Computed values

According to HSE06 on r2SCAN geometries, a Ga atom (bonded to 4 O; 2.29 Å from the defect) at interstitial H (charge +1; as a hydroxyl; nearest metals Ga at 2.3 Å, Zn at 2.4 Å, Zn at 2.6 Å, In at 2.8 Å and In at 2.8 Å) in a-InGaZnO4 (remark: such values missed their lab check; a learned potential made the glass; includes a lasting rearrangement of the glass) has a ⁷¹Ga quadrupole coupling C_Q (eQV_zz/h) of 15.3 MHz.